Simulation summary

compound & space group & method & volume per atom [Å^3/atom] \\
\hline
CaCr2B6 (calcium chromium boride) & Immm & r²SCAN & 9 \\
Y-Mg-Cu compound Y2Mg3Cu9 & C222 & r²SCAN & 16 \\
Rh2NiGe (rhodium nickel germanide) & Fmmm & r²SCAN & 13 \\
CaRhP (calcium rhodium phosphide) & P2_1/c & r²SCAN & 19 \\
NiCoCrO4 (nickel cobalt chromium oxide) & P4_1 & r2SCAN+U & 10 \\
SrEuAsBr & R3m & r2SCAN+rVV10 & 31 \\
FrHS2O7 & P-1 & r²SCAN & 17 \\
bismuth(III) sulfate & C2/c & r²SCAN & 15 \\
Zn3Al12Ge (zinc aluminum germanide) & P4/mmm & r²SCAN & 16 \\
Rb3AcNp2Te6 (rubidium actinium neptunium telluride) & C2/m & r2SCAN+rVV10 & 40 \\
UCo2Si2 (uranium cobalt silicide) & I4/mmm & r²SCAN & 15 \\
Tb3NTe3 & P21/c & r2SCAN+rVV10 & 28 \\